crystal, space group, system, theory, remark, result
wurtzite-structure Al0.67Sc0.33N with 16.7% of its cation sites occupied by B, -, "(0001) film, +3% epitaxial strain, one Al24Sc16B8N48 SQS supercell, single-domain state", DFT (LDA), not checked against measurements, "piezoelectric coefficient e33 3.18 C m⁻²; piezoelectric coefficient e31 -0.47 C m⁻²; piezoelectric coefficient e15 -0.18 C m⁻²; e31,f piezoelectric coefficient of a substrate-clamped film -2.96 C m⁻²"
InGaZnO4, P2/m, "vanadium (V, which isn't a vacancy) on Ga's site, Ga and Zn ordered in rows, charge +1, spin 1/2, about Cs symmetry, nucleus: O with 1 V at 1.92 Å and 3 In at 2.21 to 2.29 Å, 1.92 Å from the atom with the most spin", hybrid DFT (HSE06), -, smallest-magnitude principal value of the ¹⁷O hyperfine tensor -6.32 MHz; ¹⁷O A-tensor eigenvalue of intermediate magnitude 6.64 MHz; largest-magnitude principal value of the ¹⁷O hyperfine tensor 7.42 MHz; core-polarisation term of the isotropic ¹⁷O HFCC 1.15 MHz
the reaction Rh(acac)* → Rh* + acac* on Si-terminated MnP-type RhSi(011) (axes b < a < c), -, acac: acetylacetonate, rev-vdW-DF2, this method missed its lab check; the saddle is mainly another motion than the bond's breaking, activation energy from the adsorbed reactant 1.26 eV
fcc Rh(111) / δ-Ni2Si(010) junction, -, "listed bottom to top, common cell with 11:2 surface unit cells, peak strain 1.7%, successive crystals' close-packed directions rotated 1°", LAK + Landauer transport, the same calculation in r2SCAN missed its lab check on sharp joins of pure metals; an idealized interface, "ASR (area-specific resistance) 1.12 fΩ m²; average electron reflection coefficient, incident from the bottom Rh 78.7 %; ⟨R⟩ from the top Ni2Si side 28.3 %; areal Landauer conductance 0.4761 ×10¹⁵ S/m²"
7L MoSe2 (AbA BcB CaC AbA BcB CaC AbA), -, "stacking notation starts at the bottom, capitals mark anions", rev-vdW-DF2, not checked against measurements, "vertical distance between the adjacent surface atomic planes of layers 1 and 2, counted from the bottom 3.152 Å; vertical distance between the adjacent surface atomic planes of layers 2 and 3, counted from the bottom 3.153 Å; vertical distance between the adjacent surface atomic planes of layers 3 and 4, counted from the bottom 3.154 Å; vertical distance between the adjacent surface atomic planes of layers 4 and 5, counted from the bottom 3.154 Å; vertical distance between the adjacent surface atomic planes of layers 5 and 6, counted from the bottom 3.152 Å; vertical distance between the adjacent surface atomic planes of layers 6 and 7, counted from the bottom 3.152 Å"
"Ru(0001)-(2×2)-O (0.25 ML, hcp sites)", -, "H2 adsorbed, 1.01 nm² of surface per supercell", rev-vdW-DF2//r2SCAN+rVV10, not checked against measurements, "energy of molecular adsorption, with negative values meaning bound -0.54 eV"
the reactant complex of the gas-phase protolysis ZnCl2 + H2O2 → Zn(OOH)Cl + HCl, -, singlet, r2SCAN-D4//ωB97X-D3(BJ), not checked against measurements, "H(298 K) − ΣH(free reactants, 298 K) -62.6 kJ mol⁻¹"
silicon-I, -, "interstitial Mo (Mo(i)), uncharged", DFT (r2SCAN), -, dNN(Mo–Si) 2.43 Å; radial force constant of the shortest Mo–Si pair 5.9 eV/Å²; d(Mo–Si) for the 2nd–4th nearest Si atoms 2.44 Å; radial force constant kr between Mo and each of the 2nd to 4th closest neighbouring Si atoms 5.9 eV/Å²; interatomic distance r between Mo and its 5th–10th closest Si atoms 2.75 Å; k_stretch(Mo–Si) for the 5th–10th nearest Si 2.8 eV/Å²
amorphous SiO2 with 4.1×10¹⁴ OH/cm², -, "HfCl4 adsorbed on a full inhibitor layer of 1,3-diisopropylimidazol-2-ylidene (bound by IiPr + H* → C9H17N2*; 0.7 per nm²), 1.45 nm² of surface per supercell", transition-state theory on optB88-vdW//r2SCAN+rVV10, not checked against measurements; one patch of a glass that a learned potential made; the slab has a lower form; with estimated vibrations, Arrhenius activation energy for molecular desorption (250 °C) 2.37 eV; common logarithm of k_des in s⁻¹ for the molecularly adsorbed species leaving intact at 150 °C -10.3; common logarithm of k_des in s⁻¹ for the molecularly adsorbed species leaving intact at 250 °C -4.9; common logarithm of k_des in s⁻¹ for the molecularly adsorbed species leaving intact at 350 °C -1.2
4H-silicon carbide, -, "complex formed by a F-on-C substitution and a Si vacancy defect (FC–VSi), Si at the h site, C at the k site, total moment 1 μB for q = -2 and 0 μB for q = -3, metastable geometry for q = -3", DFT (r2SCAN), such values missed their lab check, emission bandwidth at 0 K for hole capture by a center of charge -3 0.31 eV
polar o-phase (Pca21) Hf0.5Zr0.5O2 (111) film with 2 layers of metal ions and vacuum on both sides, -, "unpassivated surfaces, lateral cell optimized, polar direction c, Hf and Zr ordered in alternate layers, areas and face polarities refer to the film as cut", one-shot HSE06 on r2SCAN+rVV10 orbitals and geometries, "not checked against measurements; the film left that phase as it relaxed, and what it became depends on the search; the k-mesh can miss a band edge", ionization energy (IE) of the surface toward which the polarization points 8.18 eV; IP on the negative side of the polarization 8.58 eV; E_vac − E_CBM at the positive polar face 2.22 eV; EA (negative polar face) 2.62 eV; calculated VBM–CBM gap (counting any surface states) 5.96 eV
adsorbate-free Ir (111) facet, -, "C atom (bonded to 3 H and Pt; C-Pt 2.03 Å; one of 2 alike) of intact adsorbed Pt(MeCp)Me3, at a coverage of 0.98/nm²", PBEsol ΔSCF on r2SCAN+rVV10 geometries, "its lab check passed, but had no case like this; a charge-transfer final state, so the main line may lie higher", "EB(C 1s) (EF = 0, calibrated to one experimental line) 284.36 eV"
zinc blende Ge0.5Si0.5, -, "Ru-on-Ge substitution (RuGe), ordered approximant, 1×10²⁶ neutral defects/m³", r2SCAN + T-matrix and Boltzmann transport, "this method missed its lab check; the real, disordered material conducts heat much less well", lattice thermal conductivity at 300 K with a boundary scattering length of 20 nm 8.73 W/m-K; lattice thermal conductivity at 300 K with a boundary scattering length of 100 nm 20.6 W/m-K; lattice thermal conductivity at 300 K with a boundary scattering length of 1000 nm 46.0 W/m-K
m-hafnia, -, "Au-on-Hf substitution (AuHf), overall spin moment 0 μB when the defect charge is -1, 1 μB when it is -2", DD-r2SCAN, -, mass-weighted lattice relaxation ΔQ between the -1 and -2 charge states 2.56 amu^½ Å; ΔR_max between charge states -1 and -2 0.17 Å
bare α-Al2O3(0001) slab, -, "ordered monolayer of the amine C10H6F17N (R-NH2 → RNH2*, R = 1H,1H,2H,2H-perfluorodecyl), molecular coverage 3.41 nm⁻², 2 per periodic cell", rev-vdW-DF2, not checked against measurements, "ΔE_rxn per molecule (vs uncoated surface + gas, negative if favourable) -2.28 eV; areal reaction energy ΔE/A (uncoated surface and gas as reference, ΔE < 0 favorable) -7.8 eV/nm²"
polar o-HfO2 co-doped on the cation sublattice with Ga (12.5%) and Ta (12.5%), -, "unstressed, one Hf24Ga4Ta4O64 special quasi-random structure, single-domain, long axis labelled 1, positive 3 along the polarization relative to the fluorite parent phase", r2SCAN+rVV10, not checked against measurements, second-order elastic constant C11 268 GPa; second-order elastic constant C22 375 GPa; second-order elastic constant C33 392 GPa; second-order elastic constant C23 127 GPa; second-order elastic constant C13 71 GPa; second-order elastic constant C12 94 GPa